First-principles data

TiSiNbGe3 (space group C2), (100) surface, 8.6 Å film by HSE06 -> vacuum work function 4.4 eV
Rb2CdGe (space group Cmcm), Sb substituting for Ge, 1 in 8 by HSE06 (remark: doubtful) -> energy of substitution -0.9 eV
hafnium zirconium selenide (HfZr4Se10) (space group #12), Cl-for-Se substitution (site 3 of 5), 1 of 30 replaced by HSE06+D3(BJ) -> calculated largest E_g near the Fermi energy 0.986 eV, calculated HOMO-LUMO energy gap ΔE_HL 0.000 eV
Sc3GeS2 (space group #71), (001) facet, t_film = 11.2 Å by GGA-PBEsol -> vacuum work function 2.8 eV